r2SCAN predicts that bismuth at the magnesium position (Bi$_\text{Mg}$) in MgZnO$_2$ [Pmc2$_1$] (an ordered alloy) has a Bader charge of the Bi atom (defect charge +1) of 1.83 e.